compound; case; functional; remark; result
isolated Rh⁰–La⁰ atom pair; lowest electronic state found, relative to the separate atoms; scalar-relativistic MP2; not checked against measurements; "interaction energy (0.6 Å apart) 1910.2 eV; interaction energy (0.7 Å apart) 1100.5 eV; interaction energy (0.9 Å apart) 418.4 eV; interaction energy (1 Å apart) 254.8 eV; interaction energy (1.1 Å apart) 153.7 eV; interaction energy (1.2 Å apart) 91.60 eV"
reaction (Cp)* → CHCHCHCHCH* on Rh(111) precovered with 4.0 CO per nm²; 1.01 nm² cell; harmonic transition-state theory on rev-vdW-DF2; this method missed its lab check on clean surfaces' barriers; "log10 of the forward rate constant in s⁻¹ (200 °C) 1.5; log10 of the forward rate constant in s⁻¹ (300 °C) 3.6; log10 of the forward rate constant in s⁻¹ (400 °C) 5.0; log10 of the backward rate constant in s⁻¹ (300 °C) 7.4"
gallium nitride; N self-interstitial, charge 0, spin 1/2, about Cs symmetry, nucleus: N with 1 N at 1.34 Å and 2 Ga at 1.88 to 1.90 Å, part of the defect and with the most spin; r2SCAN on HSE06 geometries; -; "quadrupole coupling eQVzz/h of ¹⁴N -3.04 MHz; net spin on the atom (in its Voronoi cell) 0.609 electrons"
gas-phase ion-pair formation e⁻ + SrMe2 → SrMe⁺ + CH3⁻ + e⁻; -; PBE0-D3(BJ)//ωB97X-D3(BJ); not checked against measurements; thermochemical threshold energy at 0 K 7.12 eV